Calculated properties

With PBE0-D3(BJ) on r²SCAN+rVV10 geometries, we obtain for the reaction Si-O + HCl → Si-Cl + H-O of one molecule with one Si-O bond in La₂Si₂O₇ in the amorphous state (at one 1.63 Å bond picked for a low product, with the attacked Si bonded to 4 O, and the leaving O to 1 Si and 3 La at angles of 86°, 89° and 155° to the bond) (remark: a learned potential made the glass) a theoretical gap of the cell at Γ (before the molecule comes) of 6.68 eV.